Calculated properties

PBEsol predicts that a (010) slab of Ti₃Ru₃Ni₂Al₂ (#38) (4.1 Å film) has an average DOS within approximately ±0.2 eV of the Fermi level of 0.695 states/eV per atom. r2SCAN predicts that S substituting for Te (site 1 of 2) in Y4SnPTe2 (P2/m) (1 in 8) has an average DOS within approximately ±0.4 eV of the Fermi level of 0.285 states/eV per atom. HSE06 gives sulfur at the oxygen position (SO) (site 1 of 4) in BaCaSn₂O₆ (#31) (1 in 24) a calculated widest band gap in the vicinity of the Fermi level of 2.354 eV and a calculated energy separation between the highest filled and lowest empty states of 2.354 eV. PBEsol gives CaMgAu₂ (#166) a θD from elastic constants of 192.5 K. r2SCAN gives Y₆ZrO₁₂ (#148) a cell parameter a of 9.885 Å and a length of lattice vector c of 9.297 Å. PBEsol predicts that CoAl (P3m1) has an average DOS within approximately ±0.4 eV of the Fermi level of 0.820 states/eV per atom, a spin polarization ratio near the Fermi energy of -39.29 % and a largest on-site spin moment of 1.842 Bohr magnetons. PBEsol predicts that a neutral carbon vacancy (VC) (next to 1 Mo, 2 W and 3 Zr) in Zr₂WMoC₄ (#10) (32-atom cell) has an average DOS within approximately ±0.4 eV of the Fermi level of 0.324 states/eV per atom. r2SCAN predicts that iron at the titanium position (FeTi) in ilmenite-type magnesium titanium trioxide (1 in 8) (remark: doubtful: the run may have ended in a false, metastable or unconverged electronic or spin state) has a net spin magnetisation per cell of 4 Bohr magnetons and a largest on-site spin moment of 3.334 Bohr magnetons. PBEsol gives a (110) slab of Cs₂RbAsF₆ (#225) (6.6 Å film) an E_surf of 0.16 J m-2. r2SCAN gives Y6RuGa2 (P31m) (remark: doubtful: the average over energy may be far from the value at the Fermi level itself, and can even change the other way) an average DOS within approximately ±0.4 eV of the Fermi level of 0.889 states/eV per atom. TASK gives MgVRu₂ (#123) an average DOS within approximately ±0.4 eV of the Fermi level of 0.616 states/eV per atom. PBEsol gives Ce substituting for La in LaNbO4 (I41/a) (10% Ce) a net spin magnetisation per cell of 1 Bohr magnetons and a largest on-site spin moment of 0.893 Bohr magnetons.